V2MoCr (Fm-3m), +0.75% strain applied along the [110] axis
functional: MACE-MPA-0 (machine-learned potential)
remark: without LO-TO splitting
highest-frequency Γ mode without LO–TO splitting: 263 1/cm

Mg2SCl2 (P-3m1)
functional: r2SCAN+D3(BJ)
remark: without LO-TO splitting
highest-frequency Γ mode without LO–TO splitting: 393 1/cm

Sr2H3Br (P-3m1)
functional: PET-OMat-S (machine-learned potential)
remark: without LO-TO splitting
highest-frequency Γ mode without LO–TO splitting: 970 1/cm

TiNH (F-43m)
functional: PET-OMAD-S (machine-learned potential)
remark: without LO-TO splitting
highest-frequency Γ mode without LO–TO splitting: 1179 1/cm

Cr5Ru3 (P4/mmm)
functional: HSE06
remark: without LO-TO splitting
highest-frequency Γ mode without LO–TO splitting: 384 1/cm

Sr6SiGeO2 (Imm2), under 0.5 GPa
functional: PBEsol
remark: without LO-TO splitting
highest-frequency Γ mode without LO–TO splitting: 350 1/cm

WNbS2Se2 (P-6m2)
functional: rVV10
remark: without LO-TO splitting
highest-frequency Γ mode without LO–TO splitting: 391 1/cm

NaInP2Se3S3 (P1)
functional: PET-OMat-S+D3(BJ) (machine-learned potential)
remark: without LO-TO splitting
highest-frequency Γ mode without LO–TO splitting: 547 1/cm

Cd3As2O8 (P-1)
functional: r2SCAN
remark: without LO-TO splitting
highest-frequency Γ mode without LO–TO splitting: 842 1/cm

CaSb2TiO6 (R3)
functional: PBEsol
remark: without LO-TO splitting
highest-frequency Γ mode without LO–TO splitting: 675 1/cm

HgZn4SSe4 (R3m), biaxially strained by +1% in the (10-10) plane
functional: HSE06
remark: without LO-TO splitting
highest-frequency Γ mode without LO–TO splitting: 309 1/cm

HgBe3S2Se2 (Pmm2)
functional: PET-OMat-S (machine-learned potential)
remark: without LO-TO splitting
highest-frequency Γ mode without LO–TO splitting: 587 1/cm

TaZr2CN2 (Imm2)
functional: PET-OMAD-S (machine-learned potential)
remark: without LO-TO splitting
highest-frequency Γ mode without LO–TO splitting: 629 1/cm

Ga2Al3P4As (Imm2), under 4 GPa
functional: GFN1-xTB (tight binding)
remark: without LO-TO splitting
highest-frequency Γ mode without LO–TO splitting: 442 1/cm

Ni2Te (Cmcm), biaxially strained by +1% in the (010) plane
functional: rVV10
remark: without LO-TO splitting
highest-frequency Γ mode without LO–TO splitting: 253 1/cm

OsPdBi (F-43m)
functional: PBEsol
remark: without LO-TO splitting
highest-frequency Γ mode without LO–TO splitting: 180 1/cm

LaLuCu2O2S2 (P4mm)
functional: PBEsol
remark: without LO-TO splitting
highest-frequency Γ mode without LO–TO splitting: 513 1/cm

Y2RuSi (P4/mmm)
functional: HSE06
remark: without LO-TO splitting
highest-frequency Γ mode without LO–TO splitting: 239 1/cm

MgZn3S3Se (Amm2), -3% (001) biaxial strain, out-of-plane dimension fixed
functional: r2SCAN
remark: without LO-TO splitting
highest-frequency Γ mode without LO–TO splitting: 389 1/cm

Ba3La (Fm-3m)
functional: AM05
remark: without LO-TO splitting
highest-frequency Γ mode without LO–TO splitting: 75 1/cm

PbSb2O6-type CaSb2O6, biaxially strained by -3% in the (0001) plane
functional: PBEsol
remark: without LO-TO splitting
highest-frequency Γ mode without LO–TO splitting: 660 1/cm

ScGaAl2N4 (Pmm2)
functional: PBEsol
remark: without LO-TO splitting
highest-frequency Γ mode without LO–TO splitting: 697 1/cm

WGe5C6 (C222), cell parameters taken from WSi5C6
functional: PBEsol
remark: without LO-TO splitting
highest-frequency Γ mode without LO–TO splitting: 860 1/cm

MgCd2Zn4O7 (Cm)
functional: r2SCAN
remark: without LO-TO splitting
highest-frequency Γ mode without LO–TO splitting: 555 1/cm